Compound	Symmetry	System	Method	Substitution energy [eV]
SiCO4	C2221	Ge substituting for Si, 1 in 4	MACE-MPA-0 (machine-learned potential)	3.58
Nb-Mo-Co compound NbMoCo4	F-43m, #216	substitutional Ta impurity at the Nb site, 1 in 4	PET-OMat-S (machine-learned potential)	-0.24